First-principles data

At the r²SCAN level, HfTiSn (P6_3/mmc) shows a volume per atom of 19.6 Å³ per atom.
According to HSE06, LiScPtSi (F-43m) has a calculated lowest direct bandgap of 2.02 eV, a calculated band gap with SOC of 1.56 eV and a calculated direct band gap with SOC of 1.86 eV.
According to HSE06, CaMg2Rh3O8 (R3m) has a largest sphere-integrated Rh moment magnitude of 0.19 Bohr magnetons.
According to r²SCAN, Ag3PS4 (silver thiophosphate) (P-43n) has an electron effective mass for density of states calculations of 0.24 m₀, a NC (300 K) of 2.9e+18 cm⁻³, an energy separation between the two lowest conduction bands of 0.45 eV, an effective hole mass of 0.88 m₀, a mdh* of 2.8 m₀ and a hole effective density of states (Nv) at 300 K of 1.2e+20 cm⁻³.
At the r²SCAN+rVV10 shifted to the HSE06 gap level, KIn2AlCl6 (P-3m1) shows a photon energy at which the direct absorption coefficient reaches 1 μm⁻¹ of 4.52 eV, a calculated offset of the absorption onset above the band gap of 0.00 eV, a photon energy at which the direct absorption coefficient reaches 10 μm⁻¹ of 4.54 eV, an absorption coefficient at 589 nm from direct transitions of 0.00 per μm and a theoretical maximum power conversion efficiency of a 0.5 μm thick solar cell from direct absorption of 0.0 %.
At the r²SCAN+rVV10 level, CsLiPuCl5 (C2/c) shows a hole effective density of states (Nv) at 300 K of 1.3e+21 cm⁻³, an E(VB) − E(VB−1) in the spin channel of the valence-band maximum of 0.00 eV and a depth of the opposite-spin valence-band top below the VBM of 2.53 eV.
According to r²SCAN, Ni5SbP (P4/mmm) has a ⟨q_Bader⟩(Ni) of 0.03 e, a ⟨q_Bader⟩(Sb) of 0.24 e and a ⟨q_Bader⟩(P) of -0.37 e.
At the r²SCAN level, Rb2Ni3S4 (Fmmm) shows an elastic stiffness constant C44 of 5.0 GPa, an elastic stiffness constant C55 of 12.0 GPa and an elastic stiffness constant C66 of 16.4 GPa.